{"formula": "Si(100)-(2×1) with the dangling bond of every dimer atom saturated by one H", "case": "C atom (in C4H13N2Si; bonded to 3 H and N; one of 4 alike) of the adsorbed product of the step Si-H* + SiH(NMe2)3 → Si-SiH(NMe2)2* + HNMe2, at a coverage of 0.85/nm²", "xc": "HSE06 ΔSCF on r²SCAN+rVV10 geometries", "remark": "its lab check passed, but had no case like this; the product may have lower forms", "core-level C 1s binding energy (from the vacuum level of the adsorbate-free surface, calibrated to one measured line) [eV]": 290.05}
{"formula": "molecular O2 at an interstitial site in a-InGaZnO4 with a reduced density of 5.53 g/cm³", "case": "void-adjacent site, q = 0 geometry: triplet O2, no metal bond on one O, d(O–Zn) = 2.28 Å for the other, EF = E_CBM, referenced to gas-phase O2", "xc": "DFT-HSE06", "remark": "a learned potential made the glass; not checked against measurements, and a related check on crystals missed; without dispersion; one site in one model", "formation energy (charge 0) [eV]": 0.59, "formation energy (charge -1) [eV]": -0.20, "formation energy (charge -2) [eV]": -0.33}
{"formula": "bare W(110)", "case": "Cl atom (in Cl2HSi; bonded to Si) of reacted SiHCl3 (split into Cl2HSi (on W) and Cl (on W)), coverage 0.88 per nm²", "xc": "r²SCAN on r²SCAN+rVV10 geometries", "remark": "other products may be lower", "Bader charge of Cl (ground state) [e]": -0.75, "Bader charge of Cl (with the core hole, counting its charge) [e]": -0.07, "adsorbate's gain of Bader electrons with the core hole (which overstates the charge transfer)": 0.71}
{"formula": "beta-Ga2O3", "sg": "C2/m", "case": "Cr on Ga's site, octahedral Ga site, neutral, 3 unpaired electrons, 1e20 defects/cm³, averaged over directions", "xc": "r²SCAN + T-matrix and Boltzmann transport", "remark": "this method missed its lab check; leaves out scattering by the defect's spin or reorientation", "lattice thermal conductivity at 300 K (free paths limited by boundaries to 20 nm) [W/(m K)]": 5.98, "lattice thermal conductivity at 300 K (free paths limited by boundaries to 100 nm) [W/(m K)]": 9.89, "lattice thermal conductivity at 300 K (free paths limited by boundaries to 1000 nm) [W/(m K)]": 15.1}
{"formula": "dissociative electron attachment to gas-phase SiHF2Cl yielding SiF2Cl⁻ + H", "xc": "r²SCAN-D4//ωB97X-D3(BJ)", "remark": "not checked against measurements", "thermochemical threshold energy at 0 K [eV]": 1.51}
{"formula": "reaction Al(CH3)2(Cp)* → Al(CH3)(Cp)* + CH3* on Al/Ni-terminated NiAl(110)", "xc": "rev-vdW-DF2", "remark": "this method puts whole depositions too far uphill", "reaction energy (each species adsorbed separately) [eV]": 0.23}
{"formula": "an isolated pair of neutral V and Y atoms", "case": "lowest electronic state found, classical scattering by the repulsive part of the potential, Y striking V at rest, by laboratory energy", "xc": "scalar-relativistic r²SCAN", "remark": "not checked against measurements", "nuclear stopping cross section (at 275 eV) [eV Å²]": 492, "nuclear stopping cross section (at 824 eV) [eV Å²]": 926, "nuclear stopping cross section (at 2745 eV) [eV Å²]": 1670, "nuclear stopping cross section (at 8236 eV) [eV Å²]": 2480}
{"formula": "Si(nPr)Cl3 adsorbed on β-Si3N4(0001) with 6.0 NH2 and 6.0 NH per nm²", "case": "adsorbed as the whole molecule, 0.67 per square nanometre", "xc": "rev-vdW-DF2//r²SCAN+rVV10", "remark": "not checked against measurements", "adsorption energy (negative if bound) [eV]": -0.48}
{"formula": "α-cristobalite SiO2(101) with 4.9 single silanols per nm²", "case": "O atom (in AlCl3HHfO2; bonded to H and Al; accepting an H bond from O) of the adsorbed product of the step Al-O-H* + HfCl4 → Al-O-HfCl3* + HCl (earlier: AlMe3 monomer binds at O-H and loses Me as CH4, then H2O replaces the grafted group's Me with OH, releasing CH4 (twice)), coverage 0.61 per nm²", "xc": "r²SCAN on r²SCAN+rVV10 geometries", "remark": "the product may have lower forms", "Bader charge of O (ground state) [e]": -1.44, "Bader charge of O (with the core hole, counting its charge) [e]": -0.80, "adsorbate's gain of Bader electrons with the core hole (which overstates the charge transfer)": 0.11}
{"formula": "Al2O3", "case": "Al recoil, corundum-type, 6-fold O coordination, 190-atom cell, T = 0 K, single 88.7 eV recoil event along [1 -0.1 -0.9 0.02], 42° from the vector to a bonded neighbor, aimed to pass 0.5 Å from the Al atom 2.8 Å ahead", "xc": "r²SCAN molecular dynamics", "number of vacant Al sites left": 1, "number of vacant O sites left": 0.00, "number of atoms left out of place (interstitial, shifted or on another element's site)": 2, "number of atoms that took a like atom's site": 0.00, "final distance of the struck atom from its site [Å]": 0.2}
{"formula": "the gas-phase dissociative ionization e⁻ + GeMeF3 → GeMeF2 + F⁺ + 2 e⁻", "xc": "B2GP-PLYP-D3(BJ)//ωB97X-D3(BJ)", "remark": "not checked against measurements", "thermochemical threshold energy at 0 K [eV]": 22.90}
{"formula": "single Ru adatom at a type-A step edge (square microfacet) of Ru(0001) with every third edge atom replaced by Sn", "xc": "DFT-PBEsol", "remark": "the same calculation in r2SCAN+rVV10 missed its lab check on metal adatoms; the adatom is metastable, as it's lower once it enters or rearranges the surface; functionals disagree on its spin; the added element's arrangement is assumed", "adsorption energy at the step's foot, from the free atom (negative if bound) [eV]": -7.368}